| Formula | Symmetry | Case | Theory | Work function φ [eV] |
|---|---|---|---|---|
| Br8 Ta3 | P-3m1 | 2D form, 1 layer | PBE+D3(BJ) | 4.1 |
| Pd1 Pt1 Te2 | R3m | (11-20)-oriented surface, 8.0 Å film | revPBE | 4.7 |
| Cd1 Li1 O2 | R-3m | (11-20)-oriented surface, 4.8 Å film | vdW-DF-C09 | 5.3 |
| Fe1 Ni3 | - | slab model of the (111) surface, about 8 Å thick, with Pd for the outermost Ni | GGA-PBE | 5.1 |